Relaxed structures from a DFT study of interstitial B at the Si core of the basal 90° Shockley partial in SiC (P63mc)

They can include metastable forms and reference structures, such as a clean host or a free molecule. Learned potentials proposed many of the starting structures, and made any amorphous part.

The defect in the dipole's cell (BC448Si448, charge -1), relaxed in r2SCAN:
897
Lattice="19.5304 -20.1947 -1.4829 17.7455 20.1947 1.5496 0 0 12.3107" pbc="T T T"
C 7.013 -2.98 -0.083
Si 5.335 -2.254 -0.1
C 19.111 -17.969 -0.023
Si 20.905 -17.345 -0.027
C 20.987 -15.45 -0.005
C 15.702 -15.408 -0.001
Si 17.47 -14.794 0
Si 22.778 -14.826 0
C 17.505 -12.901 0.019
C 22.817 -12.921 0.024
Si 15.74 -12.272 0.02
Si 21.044 -12.285 0.023
Si 26.39 -12.315 0.046
C 10.429 -10.414 0.027
C 15.738 -10.393 0.036
C 21.054 -10.389 0.04
Si 13.964 -9.778 0.036
Si 19.274 -9.758 0.042
Si 24.62 -9.747 0.047
C 8.649 -7.951 0.006
Si 10.421 -7.357 0.039
C 31.824 -5.345 0.026
Si 6.936 -4.853 -0.031
Si 28.182 -4.59 0.034
C 33.745 -2.816 0.005
C 28.165 -2.65 0.007
Si 31.966 -2.156 0.018
C 26.4 -10.399 0.05
C 13.942 -7.899 0.053
C 19.252 -7.861 0.058
C 24.615 -7.833 0.059
C 29.976 -7.837 0.051
Si 15.698 -7.258 0.06
Si 21.025 -7.227 0.062
Si 26.4 -7.18 0.062
C 10.413 -5.508 0.062
C 15.645 -5.374 0.082
C 20.97 -5.336 0.079
C 26.383 -5.267 0.07
Si 12.14 -4.819 0.084
Si 17.393 -4.726 0.084
Si 22.741 -4.688 0.082
C 12.084 -2.934 0.13
C 17.276 -2.834 0.105
C 22.619 -2.795 0.103
Si 15.481 -2.219 0.118
Si 20.792 -2.183 0.102
Si 26.224 -2.056 0.103
C 15.251 -0.334 0.145
C 20.558 -0.3 0.116
Si 18.76 0.323 0.115
Si 23.972 0.376 0.115
Si 10.321 -2.408 0.156
C 25.704 -0.213 0.156
Si 13.425 0.278 0.194
C 9.897 -0.575 0.452
C 8.31 -0.559 1.102
Si 7.892 -2.392 1.443
C 2.936 -0.318 1.419
B 29.649 -0.293 1.36
Si 4.761 0.292 1.37
C 4.941 2.183 1.434
Si 6.779 2.767 1.44
Si 18.252 -17.332 1.52
C 23.659 -15.471 1.535
C 18.335 -15.438 1.537
Si 14.842 -14.764 1.54
Si 20.114 -14.81 1.538
Si 7.768 -7.351 1.539
C 7.781 -5.494 1.522
C 4.441 -2.876 1.451
Si 2.716 -2.214 1.456
Si 29.225 -2.161 1.543
Si 34.676 -2.189 1.539
C 34.899 -0.294 1.512
Si 36.692 0.332 1.515
Si 31.425 0.455 1.489
C 31.61 2.33 1.527
Si 33.377 2.901 1.531
Si 28.145 2.974 1.537
C 6.821 4.675 1.495
Si 10.431 10.433 1.543
C 15.802 12.306 1.533
C 21.101 12.284 1.536
Si 17.585 12.931 1.53
Si 22.872 12.887 1.536
Si 12.247 12.96 1.527
C 17.648 14.823 1.511
C 22.91 14.764 1.513
Si 14.101 15.481 1.51
Si 19.437 15.452 1.505
C 19.56 17.349 1.475
Si 17.815 17.994 1.479
C 14.862 -12.884 1.557
C 20.155 -12.911 1.559
C 25.49 -12.946 1.577
Si 13.091 -12.272 1.558
Si 18.386 -12.279 1.561
Si 23.714 -12.294 1.568
C 13.089 -10.404 1.571
C 18.391 -10.391 1.578
C 23.726 -10.39 1.583
Si 11.313 -9.806 1.569
Si 16.615 -9.763 1.579
Si 21.944 -9.752 1.583
Si 27.292 -9.749 1.593
C 11.303 -7.944 1.578
C 16.59 -7.873 1.596
C 21.93 -7.848 1.598
C 27.297 -7.826 1.597
Si 13.055 -7.298 1.593
Si 18.354 -7.241 1.6
Si 23.71 -7.205 1.601
Si 29.084 -7.18 1.59
C 13.02 -5.424 1.619
C 18.296 -5.353 1.619
C 23.67 -5.306 1.616
C 29.103 -5.258 1.581
Si 9.543 -4.918 1.602
Si 14.753 -4.752 1.626
Si 20.056 -4.711 1.621
Si 30.952 -4.702 1.573
Si 25.455 -4.639 1.617
C 19.933 -2.819 1.64
C 31.053 -2.845 1.553
C 25.359 -2.736 1.642
Si 18.125 -2.2 1.644
Si 23.492 -2.146 1.643
C 28.146 0.046 1.564
C 10.509 2.084 1.648
C 15.933 2.201 1.644
C 21.236 2.232 1.63
C 26.391 2.385 1.612
Si 12.302 2.768 1.645
Si 17.696 2.837 1.631
Si 22.976 2.881 1.625
C 12.236 4.67 1.602
C 17.611 4.726 1.605
C 22.915 4.766 1.601
C 28.172 4.848 1.557
Si 8.627 5.286 1.561
Si 14.019 5.33 1.6
Si 19.377 5.365 1.599
Si 24.661 5.433 1.592
Si 29.94 5.446 1.552
C 8.637 7.217 1.555
C 13.992 7.236 1.577
C 19.338 7.258 1.579
C 24.64 7.305 1.578
C 29.951 7.32 1.567
Si 12.204 7.861 1.569
Si 17.558 7.879 1.576
Si 22.868 7.895 1.577
Si 28.178 7.921 1.569
C 12.208 9.771 1.551
C 17.551 9.769 1.557
C 22.856 9.768 1.562
Si 15.777 10.405 1.552
Si 21.089 10.397 1.556
Si 26.397 10.38 1.567
C 9.559 -3.088 1.666
C 14.651 -2.86 1.656
Si 12.868 -2.261 1.678
C 17.912 -0.316 1.658
C 23.197 -0.271 1.681
Si 16.102 0.308 1.675
Si 21.405 0.34 1.66
Si 26.49 0.51 1.672
C 12.575 -0.378 1.76
Si 10.704 0.185 1.891
Si 7.493 0.206 2.75
C 5.622 -0.36 2.88
Si 6.936 -4.853 3.046
C 7.013 -2.979 2.995
Si 5.335 -2.254 2.977
C 32.277 -0.264 3.017
Si 2.078 0.321 2.968
Si 34.056 0.344 3.048
Si 29.043 0.624 3.023
C 7.686 2.104 2.969
C 2.245 2.213 2.99
Si 4.058 2.826 2.981
Si 5.931 5.332 3.036
C 20.292 14.807 3.048
Si 22.072 15.422 3.044
Si 16.781 15.464 3.047
C 16.904 17.36 3.024
C 19.111 -17.969 3.057
Si 20.905 -17.345 3.052
C 20.988 -15.45 3.074
C 15.695 -15.42 3.076
Si 17.467 -14.799 3.079
Si 22.778 -14.826 3.078
C 17.503 -12.905 3.096
C 22.817 -12.921 3.102
Si 15.739 -12.273 3.099
Si 21.044 -12.285 3.101
Si 26.39 -12.315 3.124
C 10.428 -10.413 3.105
C 15.738 -10.393 3.115
C 21.054 -10.389 3.118
C 26.4 -10.399 3.129
Si 13.964 -9.779 3.114
Si 19.274 -9.758 3.12
Si 24.62 -9.747 3.125
C 8.649 -7.95 3.084
C 13.942 -7.899 3.13
C 19.252 -7.861 3.136
C 24.617 -7.832 3.137
C 29.977 -7.837 3.132
Si 10.421 -7.357 3.117
Si 15.697 -7.258 3.138
Si 21.025 -7.227 3.139
Si 26.401 -7.179 3.138
C 10.413 -5.508 3.14
C 26.387 -5.265 3.148
C 31.827 -5.347 3.122
Si 28.19 -4.597 3.128
C 33.752 -2.819 3.088
C 28.185 -2.659 3.114
Si 31.979 -2.16 3.062
C 34.218 2.242 3.067
C 29.03 2.45 3.09
Si 9.544 2.691 3.139
Si 30.79 2.978 3.074
C 9.528 4.624 3.118
C 14.933 4.708 3.144
C 20.271 4.739 3.142
C 25.541 4.837 3.133
C 30.822 4.843 3.092
Si 11.32 5.295 3.131
Si 16.708 5.352 3.139
Si 22.028 5.383 3.137
Si 27.299 5.464 3.097
C 11.311 7.216 3.11
C 16.671 7.25 3.117
C 21.993 7.27 3.118
C 27.293 7.328 3.106
Si 9.531 7.863 3.095
Si 14.885 7.87 3.113
Si 20.219 7.884 3.115
Si 25.519 7.913 3.113
C 9.538 9.782 3.083
C 14.884 9.767 3.094
C 20.207 9.768 3.097
C 25.511 9.775 3.107
Si 13.107 10.41 3.088
Si 18.438 10.403 3.092
Si 23.738 10.386 3.098
C 13.13 12.317 3.073
C 18.459 12.298 3.073
C 23.74 12.26 3.08
Si 14.921 12.941 3.07
Si 20.235 12.918 3.07
C 14.981 14.835 3.052
C 15.645 -5.375 3.16
C 20.97 -5.336 3.156
Si 12.14 -4.819 3.161
Si 17.393 -4.727 3.162
Si 22.742 -4.687 3.159
C 12.084 -2.934 3.207
C 17.275 -2.835 3.182
C 22.622 -2.795 3.179
Si 10.321 -2.408 3.233
Si 15.481 -2.219 3.196
Si 20.795 -2.185 3.179
Si 26.262 -2.057 3.167
C 15.25 -0.334 3.223
C 20.566 -0.302 3.196
Si 18.764 0.323 3.194
Si 24.048 0.377 3.229
C 13.242 2.169 3.196
C 18.598 2.216 3.173
C 23.854 2.268 3.17
Si 15.016 2.817 3.178
Si 20.351 2.852 3.166
Si 25.563 2.971 3.152
C 25.862 -0.192 3.283
Si 13.425 0.277 3.272
C 9.897 -0.575 3.529
C 8.31 -0.559 4.179
Si 4.761 0.293 4.448
C 4.441 -2.876 4.529
Si 7.891 -2.392 4.521
Si 2.717 -2.214 4.534
C 2.936 -0.318 4.498
C 29.699 -0.22 4.509
C 4.941 2.183 4.512
Si 6.779 2.767 4.518
C 18.016 19.891 4.536
Si 18.25 -17.333 4.599
C 23.659 -15.471 4.613
C 18.332 -15.44 4.615
Si 14.834 -14.776 4.618
Si 20.113 -14.811 4.616
C 14.858 -12.892 4.634
C 20.154 -12.912 4.636
Si 13.092 -12.27 4.638
Si 18.385 -12.282 4.639
Si 23.714 -12.294 4.646
Si 11.314 -9.806 4.647
Si 7.768 -7.35 4.617
C 7.781 -5.494 4.6
Si 30.935 -4.672 4.649
C 31.018 -2.772 4.624
Si 34.679 -2.187 4.618
Si 29.226 -2.074 4.599
C 34.898 -0.292 4.595
Si 36.693 0.332 4.595
Si 31.473 0.375 4.558
C 31.6 2.277 4.603
Si 33.371 2.883 4.609
Si 28.165 3.043 4.632
C 6.821 4.675 4.573
C 28.178 4.887 4.636
Si 8.627 5.286 4.639
Si 29.95 5.46 4.633
C 8.637 7.217 4.633
C 29.955 7.328 4.647
Si 12.204 7.861 4.647
Si 28.178 7.922 4.646
C 12.208 9.771 4.63
C 17.551 9.77 4.635
C 22.856 9.768 4.639
Si 10.431 10.433 4.622
Si 15.777 10.405 4.63
Si 21.089 10.397 4.633
Si 26.397 10.381 4.644
C 15.802 12.306 4.612
C 21.101 12.284 4.613
Si 17.585 12.931 4.608
Si 22.872 12.887 4.614
Si 12.248 12.959 4.615
C 17.648 14.822 4.589
C 22.91 14.764 4.591
Si 14.105 15.479 4.591
Si 19.437 15.451 4.583
C 19.56 17.348 4.553
Si 17.816 17.995 4.557
C 25.489 -12.946 4.655
C 13.089 -10.403 4.65
C 18.39 -10.392 4.655
C 23.727 -10.389 4.66
Si 16.615 -9.763 4.657
Si 21.945 -9.752 4.66
Si 27.293 -9.748 4.671
C 11.303 -7.944 4.656
C 16.589 -7.874 4.674
C 21.93 -7.848 4.675
C 27.299 -7.823 4.676
Si 13.055 -7.298 4.671
Si 18.354 -7.241 4.678
Si 23.711 -7.205 4.678
Si 29.086 -7.178 4.671
C 13.02 -5.424 4.696
C 18.296 -5.354 4.697
C 23.67 -5.306 4.693
C 29.103 -5.255 4.666
Si 9.543 -4.918 4.68
Si 14.753 -4.752 4.703
Si 20.056 -4.712 4.698
Si 25.454 -4.636 4.691
C 9.559 -3.087 4.744
C 14.65 -2.86 4.733
C 19.932 -2.82 4.715
C 25.363 -2.734 4.711
Si 18.125 -2.201 4.721
Si 23.497 -2.153 4.719
C 17.911 -0.316 4.733
Si 21.418 0.34 4.733
C 10.508 2.084 4.725
C 15.933 2.201 4.721
C 21.242 2.231 4.708
C 26.432 2.404 4.697
Si 12.302 2.768 4.722
Si 17.696 2.837 4.708
Si 22.982 2.879 4.704
C 12.236 4.67 4.68
C 17.611 4.726 4.682
C 22.916 4.765 4.679
Si 14.019 5.33 4.677
Si 19.376 5.366 4.676
Si 24.662 5.433 4.668
C 13.992 7.236 4.655
C 19.337 7.259 4.657
C 24.64 7.305 4.655
Si 17.558 7.879 4.653
Si 22.868 7.896 4.654
Si 12.867 -2.261 4.756
C 12.574 -0.378 4.838
C 23.221 -0.275 4.757
Si 16.101 0.308 4.751
Si 26.649 0.554 4.878
Si 10.704 0.184 4.968
Si 7.493 0.206 5.827
C 5.623 -0.36 5.957
Si 2.078 0.321 6.047
Si 28.839 0.546 5.951
C 7.686 2.104 6.047
C 19.108 -17.97 6.135
Si 20.904 -17.346 6.13
Si 6.936 -4.853 6.124
C 7.014 -2.979 6.073
Si 5.335 -2.254 6.055
C 32.268 -0.267 6.113
Si 34.055 0.346 6.134
C 2.245 2.213 6.068
C 34.214 2.24 6.148
C 29.009 2.4 6.144
Si 4.058 2.826 6.059
Si 30.77 2.942 6.147
Si 5.931 5.332 6.114
Si 14.923 12.94 6.149
Si 20.235 12.918 6.148
C 14.983 14.835 6.133
C 20.292 14.807 6.126
Si 22.072 15.422 6.121
Si 16.783 15.464 6.126
C 16.906 17.361 6.104
C 20.987 -15.451 6.151
C 15.69 -15.424 6.154
Si 17.463 -14.802 6.157
Si 22.778 -14.826 6.155
C 17.501 -12.907 6.174
C 22.816 -12.921 6.18
Si 15.737 -12.277 6.177
Si 21.043 -12.285 6.179
Si 26.39 -12.314 6.201
C 10.429 -10.413 6.183
C 15.737 -10.396 6.192
C 21.054 -10.39 6.195
C 26.4 -10.398 6.206
Si 13.964 -9.778 6.193
Si 19.274 -9.759 6.197
Si 24.621 -9.746 6.203
C 8.649 -7.95 6.162
C 13.942 -7.899 6.208
C 19.252 -7.862 6.214
C 24.618 -7.83 6.215
C 29.978 -7.833 6.211
Si 10.421 -7.357 6.194
Si 15.697 -7.258 6.216
Si 21.025 -7.228 6.217
Si 26.403 -7.174 6.216
C 10.413 -5.508 6.218
C 15.645 -5.375 6.238
C 20.97 -5.338 6.233
C 26.388 -5.255 6.225
C 31.821 -5.323 6.194
Si 12.14 -4.819 6.239
Si 17.393 -4.727 6.239
Si 22.741 -4.689 6.235
Si 28.187 -4.576 6.196
C 33.748 -2.816 6.164
C 28.18 -2.603 6.17
Si 31.978 -2.155 6.155
C 18.598 2.216 6.248
C 23.862 2.264 6.246
Si 9.544 2.691 6.216
Si 20.35 2.852 6.241
Si 25.568 2.971 6.236
C 9.528 4.624 6.196
C 14.933 4.708 6.222
C 20.27 4.739 6.218
C 25.542 4.837 6.209
C 30.814 4.819 6.165
Si 11.32 5.295 6.209
Si 16.707 5.353 6.216
Si 22.026 5.384 6.213
Si 27.297 5.473 6.18
C 11.311 7.217 6.188
C 16.67 7.25 6.195
C 21.993 7.27 6.195
C 27.292 7.333 6.185
Si 9.531 7.864 6.173
Si 14.885 7.87 6.191
Si 20.218 7.884 6.192
Si 25.517 7.916 6.19
C 9.538 9.784 6.162
C 14.884 9.767 6.172
C 20.207 9.768 6.175
C 25.51 9.777 6.184
Si 13.107 10.41 6.168
Si 18.438 10.403 6.17
Si 23.737 10.387 6.176
C 13.132 12.316 6.156
C 18.459 12.299 6.151
C 23.74 12.261 6.158
C 12.084 -2.934 6.285
C 17.275 -2.835 6.259
C 22.62 -2.797 6.253
Si 10.321 -2.408 6.311
Si 15.48 -2.219 6.273
Si 20.793 -2.186 6.254
Si 26.229 -2.068 6.259
C 15.249 -0.335 6.299
C 20.566 -0.303 6.265
Si 13.424 0.277 6.349
Si 18.763 0.323 6.267
Si 24.048 0.371 6.308
C 13.242 2.169 6.273
Si 15.015 2.817 6.255
C 25.846 -0.211 6.386
C 9.897 -0.575 6.607
C 8.31 -0.559 7.257
C 29.623 -0.189 7.522
Si 4.762 0.292 7.526
C 4.441 -2.876 7.607
Si 7.892 -2.392 7.598
Si 2.717 -2.214 7.612
C 2.937 -0.318 7.576
Si 31.413 0.383 7.628
C 4.941 2.183 7.589
Si 6.779 2.767 7.596
C 19.561 17.349 7.632
Si 17.816 17.995 7.636
C 18.016 19.891 7.616
Si 18.245 -17.334 7.676
C 23.659 -15.471 7.69
C 18.33 -15.441 7.692
Si 14.83 -14.78 7.697
Si 20.111 -14.812 7.694
C 14.857 -12.894 7.713
C 20.153 -12.912 7.714
C 25.489 -12.946 7.733
Si 13.091 -12.273 7.714
Si 18.384 -12.283 7.716
Si 23.714 -12.294 7.723
C 13.089 -10.405 7.727
C 18.39 -10.393 7.732
C 23.727 -10.389 7.738
Si 11.313 -9.807 7.725
Si 16.614 -9.764 7.734
Si 21.944 -9.753 7.738
Si 27.293 -9.746 7.748
C 11.303 -7.944 7.734
Si 7.768 -7.351 7.694
Si 13.055 -7.298 7.749
Si 29.083 -7.171 7.747
C 7.781 -5.494 7.678
C 29.097 -5.239 7.738
Si 30.929 -4.66 7.729
C 31.005 -2.76 7.704
Si 34.674 -2.187 7.698
Si 29.21 -2.047 7.681
C 34.891 -0.292 7.676
Si 36.69 0.332 7.675
C 31.587 2.274 7.68
Si 33.36 2.88 7.688
Si 28.161 3.019 7.699
C 6.821 4.675 7.651
C 28.175 4.871 7.708
Si 8.627 5.286 7.716
Si 24.658 5.436 7.743
Si 29.946 5.448 7.709
C 8.637 7.217 7.711
C 13.992 7.236 7.732
C 19.337 7.259 7.734
C 24.639 7.307 7.731
C 29.953 7.321 7.723
Si 12.204 7.861 7.725
Si 17.558 7.879 7.731
Si 22.866 7.897 7.731
Si 28.179 7.923 7.725
C 12.208 9.772 7.708
C 17.551 9.77 7.712
C 22.855 9.769 7.717
Si 10.432 10.435 7.701
Si 15.777 10.405 7.708
Si 21.088 10.398 7.711
Si 26.397 10.381 7.722
C 15.803 12.306 7.69
C 21.101 12.284 7.691
Si 17.586 12.931 7.687
Si 22.872 12.887 7.692
Si 12.246 12.97 7.689
C 17.649 14.823 7.668
C 22.91 14.764 7.669
Si 14.105 15.482 7.668
Si 19.438 15.452 7.661
C 16.589 -7.874 7.751
C 21.93 -7.849 7.753
C 27.298 -7.82 7.753
Si 18.353 -7.241 7.755
Si 23.71 -7.206 7.756
C 13.02 -5.424 7.774
C 18.295 -5.354 7.774
C 23.667 -5.309 7.77
Si 9.543 -4.918 7.758
Si 14.753 -4.752 7.781
Si 20.055 -4.712 7.775
Si 25.449 -4.641 7.772
C 9.559 -3.087 7.822
C 14.651 -2.859 7.811
C 19.931 -2.82 7.791
C 25.349 -2.744 7.794
Si 12.868 -2.261 7.834
Si 18.124 -2.201 7.797
Si 23.484 -2.153 7.796
C 17.909 -0.316 7.807
C 23.197 -0.277 7.826
Si 16.1 0.308 7.827
Si 21.404 0.339 7.805
C 10.509 2.083 7.803
C 15.932 2.201 7.797
C 21.238 2.232 7.782
C 26.422 2.394 7.779
Si 12.302 2.768 7.8
Si 17.695 2.837 7.784
Si 22.979 2.879 7.778
C 12.236 4.67 7.757
C 17.61 4.726 7.759
C 22.914 4.765 7.754
Si 14.019 5.33 7.755
Si 19.375 5.366 7.753
C 12.575 -0.378 7.915
Si 10.704 0.184 8.046
Si 26.607 0.542 7.991
Si 7.493 0.206 8.905
C 5.623 -0.36 9.035
Si 28.802 0.54 9.028
Si 5.336 -2.254 9.133
Si 2.077 0.321 9.124
C 7.686 2.104 9.125
C 2.245 2.213 9.145
Si 4.058 2.826 9.137
C 19.108 -17.97 9.211
Si 20.903 -17.346 9.206
C 20.987 -15.451 9.228
C 15.689 -15.425 9.233
Si 17.462 -14.802 9.235
Si 22.778 -14.827 9.232
C 8.649 -7.951 9.239
Si 6.936 -4.853 9.202
C 7.014 -2.98 9.15
C 33.74 -2.813 9.241
C 28.169 -2.6 9.249
Si 31.966 -2.15 9.239
C 32.233 -0.263 9.184
Si 34.032 0.347 9.208
C 34.206 2.239 9.225
C 28.998 2.393 9.22
Si 30.76 2.935 9.228
C 30.81 4.814 9.243
Si 5.931 5.332 9.191
C 9.538 9.784 9.239
C 14.883 9.769 9.249
Si 13.106 10.413 9.244
Si 18.438 10.403 9.248
C 13.131 12.323 9.23
C 18.46 12.299 9.228
C 23.74 12.26 9.235
Si 14.923 12.942 9.226
Si 20.235 12.918 9.226
C 14.982 14.838 9.21
C 20.292 14.807 9.204
Si 22.072 15.422 9.199
Si 16.782 15.464 9.203
C 16.902 17.362 9.181
C 17.5 -12.907 9.252
C 22.817 -12.921 9.257
Si 15.736 -12.276 9.254
Si 21.043 -12.285 9.256
Si 26.39 -12.314 9.279
C 10.428 -10.415 9.261
C 15.737 -10.395 9.269
C 21.054 -10.39 9.273
C 26.4 -10.398 9.283
Si 13.963 -9.78 9.27
Si 19.274 -9.758 9.274
Si 24.621 -9.746 9.28
C 13.942 -7.9 9.286
C 19.251 -7.862 9.291
C 24.617 -7.83 9.292
C 29.977 -7.832 9.285
Si 10.421 -7.357 9.272
Si 15.697 -7.258 9.293
Si 21.024 -7.228 9.294
Si 26.402 -7.175 9.294
C 10.413 -5.508 9.295
C 15.645 -5.374 9.315
C 20.968 -5.338 9.311
C 26.385 -5.257 9.303
C 31.818 -5.321 9.268
Si 12.14 -4.819 9.317
Si 17.393 -4.727 9.317
Si 22.739 -4.69 9.314
Si 28.182 -4.572 9.274
C 17.276 -2.834 9.337
C 22.614 -2.799 9.331
Si 20.789 -2.184 9.331
Si 26.213 -2.069 9.341
C 20.55 -0.302 9.338
Si 18.756 0.323 9.342
C 18.595 2.216 9.325
C 23.848 2.266 9.321
Si 9.544 2.691 9.294
Si 15.016 2.817 9.333
Si 20.347 2.853 9.317
Si 25.553 2.98 9.311
C 9.528 4.624 9.274
C 14.933 4.708 9.299
C 20.269 4.74 9.295
C 25.536 4.843 9.281
Si 11.32 5.295 9.287
Si 16.707 5.353 9.294
Si 22.025 5.385 9.289
Si 27.295 5.468 9.254
C 11.31 7.216 9.265
C 16.67 7.251 9.273
C 21.992 7.271 9.272
C 27.292 7.331 9.26
Si 9.531 7.864 9.25
Si 14.884 7.871 9.268
Si 20.218 7.884 9.27
Si 25.517 7.914 9.267
C 20.207 9.768 9.253
C 25.51 9.776 9.261
Si 23.737 10.387 9.253
C 12.084 -2.934 9.363
Si 10.321 -2.408 9.389
Si 15.481 -2.219 9.351
C 15.25 -0.334 9.377
Si 13.425 0.278 9.427
Si 24.008 0.37 9.379
C 13.242 2.169 9.351
C 25.78 -0.222 9.455
C 9.897 -0.575 9.685
C 8.31 -0.559 10.335
C 29.603 -0.203 10.602
Si 4.762 0.292 10.603
C 4.441 -2.876 10.684
Si 7.892 -2.392 10.676
Si 2.717 -2.214 10.69
C 2.937 -0.318 10.653
C 34.886 -0.292 10.746
Si 36.686 0.332 10.749
Si 31.397 0.374 10.727
C 4.941 2.183 10.667
Si 6.779 2.767 10.673
C 6.821 4.675 10.728
C 17.649 14.823 10.745
C 22.91 14.764 10.747
Si 14.102 15.484 10.745
Si 19.438 15.452 10.738
C 19.56 17.349 10.709
Si 17.815 17.995 10.714
C 18.015 19.891 10.693
Si 18.248 -17.333 10.753
C 23.659 -15.471 10.767
C 18.333 -15.439 10.769
Si 14.832 -14.774 10.775
Si 20.113 -14.811 10.77
C 14.858 -12.89 10.79
C 20.154 -12.911 10.791
C 25.489 -12.946 10.81
Si 13.09 -12.274 10.792
Si 18.386 -12.28 10.793
Si 23.714 -12.294 10.801
C 13.088 -10.405 10.805
C 18.391 -10.391 10.809
C 23.726 -10.39 10.815
Si 11.313 -9.807 10.802
Si 16.615 -9.763 10.811
Si 21.944 -9.753 10.815
Si 27.292 -9.748 10.826
C 11.303 -7.944 10.811
C 16.59 -7.873 10.829
C 21.929 -7.85 10.83
C 27.298 -7.823 10.83
Si 7.768 -7.351 10.772
Si 13.055 -7.298 10.826
Si 18.354 -7.241 10.833
Si 23.708 -7.207 10.834
Si 29.084 -7.175 10.822
C 7.781 -5.495 10.755
C 23.665 -5.31 10.848
C 29.097 -5.25 10.81
Si 9.543 -4.918 10.835
Si 30.928 -4.665 10.808
C 31.002 -2.765 10.788
Si 34.672 -2.187 10.775
Si 29.203 -2.055 10.774
C 31.583 2.27 10.761
C 26.402 2.414 10.846
Si 33.356 2.877 10.767
Si 28.148 3.023 10.771
C 12.236 4.67 10.835
C 17.611 4.726 10.837
C 22.912 4.768 10.83
C 28.172 4.875 10.783
Si 8.627 5.286 10.794
Si 14.019 5.33 10.833
Si 19.376 5.366 10.832
Si 24.658 5.436 10.822
Si 29.943 5.45 10.785
C 8.636 7.217 10.788
C 13.992 7.236 10.81
C 19.338 7.259 10.812
C 24.639 7.307 10.809
C 29.953 7.322 10.799
Si 12.204 7.861 10.802
Si 17.558 7.879 10.809
Si 22.867 7.896 10.809
Si 28.178 7.919 10.803
C 12.207 9.772 10.784
C 17.551 9.77 10.79
C 22.855 9.769 10.795
Si 10.431 10.435 10.777
Si 15.777 10.405 10.785
Si 21.089 10.397 10.789
Si 26.397 10.38 10.8
C 15.804 12.306 10.767
C 21.101 12.284 10.769
Si 17.586 12.931 10.764
Si 22.872 12.887 10.77
Si 12.245 12.972 10.765
C 13.02 -5.424 10.851
C 18.296 -5.353 10.852
Si 14.753 -4.752 10.859
Si 20.056 -4.711 10.854
Si 25.448 -4.642 10.851
C 9.559 -3.088 10.899
C 14.651 -2.859 10.889
C 19.932 -2.818 10.872
C 25.344 -2.747 10.874
Si 12.868 -2.261 10.911
Si 18.125 -2.2 10.877
Si 23.479 -2.151 10.873
C 17.911 -0.315 10.888
C 23.154 -0.278 10.892
Si 16.101 0.308 10.906
Si 21.383 0.339 10.878
C 10.509 2.083 10.881
C 15.932 2.201 10.876
C 21.23 2.233 10.858
Si 12.302 2.768 10.878
Si 17.695 2.837 10.862
Si 22.97 2.883 10.854
C 12.575 -0.378 10.993
Si 26.567 0.551 11.009
Si 10.705 0.185 11.124
Si 7.493 0.206 11.983
C 5.623 -0.36 12.113
Si 28.755 0.572 12.073
Si 2.077 0.321 12.2
C 7.686 2.104 12.202
C 2.245 2.213 12.222
Si 4.057 2.826 12.214
C 32.253 -0.262 12.273
Si 34.04 0.344 12.287
C 34.213 2.241 12.302
C 29 2.411 12.286
Si 30.759 2.948 12.298
C 30.811 4.824 12.319
Si 5.931 5.332 12.268
Si 27.297 5.459 12.337
C 11.31 7.216 12.343
C 27.293 7.325 12.341
Si 9.531 7.864 12.327
Si 14.885 7.87 12.346
Si 20.219 7.884 12.348
Si 25.519 7.911 12.346
C 9.538 9.783 12.316
C 14.884 9.767 12.327
C 20.207 9.768 12.33
C 25.511 9.774 12.34
Si 13.107 10.41 12.319
Si 18.438 10.403 12.325
Si 23.738 10.386 12.331
C 13.132 12.317 12.302
C 18.459 12.298 12.306
C 23.74 12.26 12.313
Si 14.922 12.941 12.302
Si 20.235 12.918 12.304
C 14.981 14.837 12.285
C 20.292 14.807 12.282
Si 22.072 15.422 12.277
Si 16.781 15.464 12.28
C 16.902 17.362 12.257
C 13.242 2.169 12.429
C 18.596 2.216 12.405
C 23.836 2.271 12.394
Si 9.544 2.691 12.372
Si 15.016 2.817 12.411
Si 20.348 2.852 12.397
Si 25.546 2.979 12.387
C 9.528 4.624 12.351
C 14.933 4.708 12.377
C 20.27 4.74 12.375
C 25.535 4.842 12.362
Si 11.32 5.295 12.364
Si 16.708 5.352 12.372
Si 22.027 5.384 12.369
C 16.671 7.25 12.35
C 21.993 7.271 12.351
C 18.015 19.891 13.767
